DFT results

## orthorhombic perovskite BaTiO$_3$
GGA-PBE results
E − E(P4mm): -2.08 meV per atom